EuCmO4 (R-3m, No. 166) by r2SCAN -> shortest Cm–O bond length 2.21 Å, Eu–O nearest-neighbor distance 2.38 Å
Ni4Rh4Zn (I4/mmm) by r2SCAN -> nearest-neighbour spacing d(Ni–Ni) 2.50 Å, nearest-neighbour spacing d(Rh–Rh) 2.56 Å, Rh–Zn nearest-neighbor distance 2.62 Å
Mo2CoRh5 (Amm2) by r2SCAN -> Mo–Rh nearest-neighbor distance 2.63 Å, Co–Rh nearest-neighbor distance 2.65 Å, nearest-neighbour spacing d(Rh–Rh) 2.66 Å
In8GaBi2 (C2/m, No. 12) by r2SCAN -> In–Ga nearest-neighbor distance 2.80 Å, nearest-neighbour spacing d(In–In) 3.03 Å, In–Bi nearest-neighbor distance 3.18 Å
Mg2RhAl (P4mm, No. 99) by r2SCAN -> Rh–Al nearest-neighbor distance 2.50 Å, Mg–Rh nearest-neighbor distance 2.77 Å, Mg–Al nearest-neighbor distance 2.86 Å
Eu2AlTiO6 (P21/c, No. 14) by r2SCAN -> Al–O nearest-neighbor distance 1.90 Å, Ti–O nearest-neighbor distance 1.95 Å, Eu–O nearest-neighbor distance 2.43 Å
CsSrFe2Br8 (P-1, No. 2) by r2SCAN+U+rVV10 -> Fe–Br nearest-neighbor distance 2.32 Å, Sr–Br nearest-neighbor distance 2.94 Å, Cs–Br nearest-neighbor distance 3.58 Å
Cs2BiGaBr6 (I4/m, No. 87) by r2SCAN+rVV10 -> Bi–Br nearest-neighbor distance 2.85 Å, Ga–Br nearest-neighbor distance 2.88 Å, Cs–Br nearest-neighbor distance 3.79 Å
Y5Pt2Bi (I4/mcm, No. 140) by r2SCAN -> Y–Pt nearest-neighbor distance 2.94 Å, Y–Bi nearest-neighbor distance 3.35 Å
Li2YNpF8 (I-4) by r2SCAN+U -> Li–F nearest-neighbor distance 1.89 Å, Y–F nearest-neighbor distance 2.25 Å, Np–F nearest-neighbor distance 2.38 Å
EuNiAl4Si2 (P4/mmm) by r2SCAN -> nearest-neighbour spacing d(Si–Si) 2.35 Å, Ni–Al nearest-neighbor distance 2.45 Å, Eu–Si nearest-neighbor distance 3.15 Å
LiSrPuBr6 (P-31c) by r2SCAN+rVV10 -> Li–Br nearest-neighbor distance 2.74 Å, Pu–Br nearest-neighbor distance 2.87 Å, Sr–Br nearest-neighbor distance 3.04 Å
TlFe2PdCl8 (C2/m) by r2SCAN+U+rVV10 -> Fe–Cl nearest-neighbor distance 2.18 Å, Pd–Cl nearest-neighbor distance 2.42 Å, Tl–Cl nearest-neighbor distance 3.15 Å
Li2Ba2TcO6 (R-3m, No. 166) by r2SCAN -> Li–O nearest-neighbor distance 1.79 Å, Tc–O nearest-neighbor distance 1.91 Å, Ba–O nearest-neighbor distance 2.88 Å
Rb3KCr2Cl9 (P-3m1, No. 164) by r2SCAN+U+rVV10 -> Cr–Cl nearest-neighbor distance 2.35 Å, K–Cl nearest-neighbor distance 2.91 Å, Rb–Cl nearest-neighbor distance 3.50 Å
Sc6HfIn5 (Immm, No. 71) by r2SCAN -> Sc–In nearest-neighbor distance 3.06 Å, Hf–In nearest-neighbor distance 3.16 Å
La2Co2Ga (P4/mbm, No. 127) by r2SCAN -> nearest-neighbour spacing d(Co–Co) 2.21 Å, Co–Ga nearest-neighbor distance 2.88 Å, La–Co nearest-neighbor distance 2.97 Å
CrPd4Au (Pmmm, No. 47) by r2SCAN -> nearest-neighbour spacing d(Pd–Pd) 2.67 Å, Cr–Pd nearest-neighbor distance 2.72 Å, Pd–Au nearest-neighbor distance 2.81 Å
Na2CaThSe4 (P2/m, No. 10) by r2SCAN+rVV10 -> Th–Se nearest-neighbor distance 2.87 Å, Ca–Se nearest-neighbor distance 2.95 Å, Na–Se nearest-neighbor distance 2.98 Å
Ca3TeO4Br2 (Amm2, No. 38) by r2SCAN -> Te–O nearest-neighbor distance 1.98 Å, Ca–O nearest-neighbor distance 2.28 Å, Ca–Br nearest-neighbor distance 3.22 Å
Ba2Pt3Ge5 (Ibam, No. 72) by r2SCAN -> Pt–Ge nearest-neighbor distance 2.54 Å, Ba–Ge nearest-neighbor distance 3.32 Å
YAgZn4 (F-43m, No. 216) by r2SCAN -> nearest-neighbour spacing d(Zn–Zn) 2.62 Å, Ag–Zn nearest-neighbor distance 3.08 Å, Y–Zn nearest-neighbor distance 3.08 Å
KBiZnSe3 (P21/m, No. 11) by r2SCAN+rVV10 -> Zn–Se nearest-neighbor distance 2.44 Å, Bi–Se nearest-neighbor distance 2.76 Å, K–Se nearest-neighbor distance 3.31 Å
Sc2Rh3Pt3 (Pmmm, No. 47) by r2SCAN -> Sc–Rh nearest-neighbor distance 2.75 Å, Rh–Pt nearest-neighbor distance 2.76 Å, nearest-neighbour spacing d(Pt–Pt) 2.78 Å